DFT results

- BeCdHgSe₃ [Cm, #8]: PET-MAD-S 1.6 (machine-learned potential) formation energy from the elements -0.6 eV atom⁻¹
- YNb₂Al₄ [I4/mmm, #139]: MACE-MPA-0 (machine-learned potential) formation energy from the elements -0.4 eV atom⁻¹
- Ga₂Sb₂Te₅Se [P1, #1]: AM05 (remark: doubtful: it includes the strain energy of another functional's geometry) formation energy from the elements -0.2 eV atom⁻¹
- Hf₂Fe₂Zn [Immm, #71]: DFT (r2SCAN) (remark: doubtful: a missing or small moment may come from starting with too little spin, or none) formation energy from the elements 0.0 eV atom⁻¹
- Ta3CP [Cmcm]: SevenNet-l3i5 (machine-learned potential) formation energy from the elements -0.8 eV atom⁻¹
- silver aluminum sulfide (AgAlS₂) [R3m, #160]: DFT-PBEsol formation energy from the elements -0.7 eV atom⁻¹
- LiZnGe [P6₃/mmc, #194]: OFR2 formation energy from the elements -0.2 eV atom⁻¹
- PbAg₂SnS₄ [I222, #23]: DFT-PBEsol (remark: doubtful: it relaxed to a cell whose proportions differ from the given one's by over 8%) formation energy from the elements -0.3 eV atom⁻¹